Calculated properties

r2SCAN run on Ag₆InSi (P4/mmm), +1.5% (001) biaxial strain finished: lattice constant a = 4.191 Å, lattice constant c = 8.042 Å, density = 9.290 g/cm³, mean distance to the nearest neighbour = 2.872 Å, shortest distance from In to its first shell of neighbours = 2.963 Å, longest distance from In to its first shell of neighbours = 2.967 Å
LDA run on TiNbMo₂ (C2/m) finished: transverse speed of sound in a polycrystal = 2.689 km/s, elastic Debye temperature = 360.9 K
LDA run on ScLuO₃ (P3m1) finished: mean electron effective mass = 0.98 electron masses
HSE06@PBE run on ZrSnS₄, ultrathin sheet, -1% in-plane biaxial strain finished: calculated band gap = 1.08 eV
PBEsol run on Zn₅SeTe₄ (Imm2) finished: hole mass (harmonic mean over directions) = 0.195 m_e
PBEsol run on HfZrC2 (P4/mmm) finished: bulk modulus = 245 GPa
GLLB-SC run on Ba₂MgB₆O₁₂ (R3̄) finished: mean electron effective mass = 0.54 electron masses
rigid-ion Morse (force field) run on Ni4ZnO5 (Immm), +2% biaxial strain in the (001) plane finished: volume = 9.4 Å³ per atom
r2SCAN run on Be₂PdZnAl₂ (Pm) finished: calculated band gap = 0.00 eV
PBE run on ReSSe, ultrathin sheet finished: spin polarisation near the Fermi level = 21.54 %
HSEsol run on AlN (P63/mmc), -0.75% uniaxial strain along [11-20] finished: calculated band gap = 6.15 eV [observed: unstrained AlN (2H, P63mc): band gap 6.2 eV (300 K)]
r2SCAN run on Ba₃SrTi₂O₈ (Amm2), lattice fixed to that of Ba₃SrZr₂O₈ finished: mean distance to the nearest neighbour = 2.224 Å, mean distance from the Ti site to its 6 nearest neighbours = 2.045 Å
LDA run on Zr₅C₂N₃ (R3̄m), at a pressure of 8 GPa finished: volume = 11.7 Å³ per atom
MACE-MPA-0 (machine-learned potential) run on Ni₅Au₇AgSn₃ (Amm2) finished: formation energy = 0.03 eV per atom
PBE+D4 run on Al4TeSe2S (P3m1), +1.5% shear strain between [1-100] and [0001] finished: energy relative to the unstrained cell = 0.170 meV/atom, shear stress = 0.154 GPa
PBEsol run on ThB₁₂ (Fm3̄m) finished: Poisson's ratio (Hill average) = 0.156, longitudinal speed of sound in a polycrystal = 9.687 km/s, transverse speed of sound in a polycrystal = 6.184 km/s, elastic Debye temperature = 999.0 K